Computed values

When unstrained ZnS (cubic, F-43m) is measured, the electron mass is 0.34 m_e. zinc-blende ZnS ((001) in-plane biaxial strain of +3%, no out-of-plane cell relaxation) was studied in GGA-PBEsol, where its conduction-band effective mass equals 0.16 mₑ. MgCdSe2 (space group R-3m) (on the lattice of MgZnSe2) was studied in GLLB-SC, where its calculated E_g (direct) equals 1.938 eV. Within LDA (VWN), AuCu3-type ScIn3 (space group Pm-3m) (remark: doubtful) is found to have an avg. Fermi velocity v_F of 6.010 10⁵ m/s. scandium gold germanide (ScAuGe) (space group P6₃mc) was studied in optB86b-vdW (remark: doubtful: it includes the strain energy of another functional's geometry), where its formation energy equals -0.76 eV/atom. Within GGA-PBEsol, Al₃As₄B (space group P4̄3m) is found to have a V/N of 20.4 Å3/atom. Within GGA-PBEsol, B4SbP3 (space group P-43m) is found to have a B_0 of 148 GPa. palladium monosulfide (PdS) (space group P6₃/mmc) was studied in DFT-LDA, where its density of states within about 0.2 eV of the Fermi energy equals 0.466 states/eV per atom and its avg. Fermi velocity v_F equals 4.354 10⁵ m/s. CaCdC2O6 (space group R-3) was studied in PET-OMAD-S (machine-learned potential), where its V/N equals 11.8 Å3/atom. C₂SiTi (space group P4̄m2) was studied in rSCAN, where its direction-averaged hole mass m_h (harmonic mean) equals 1.229 mₑ. AlAsBN (space group R3m) ((101̄0)-plane biaxial strain: +1.6%) was studied in GGA-PBEsol (remark: without LO-TO splitting), where its ω_max(Γ) equals 826 1/cm. Within GGA-PBEsol, Mg2SiS4 (space group Fd-3m) is found to have a formation energy of -1.05 eV/atom. barium monosilicide (BaSi) (space group Cmcm) was studied in GGA-PBE (remark: doubtful), where its avg. Fermi velocity v_F equals 2.909 10⁵ m/s.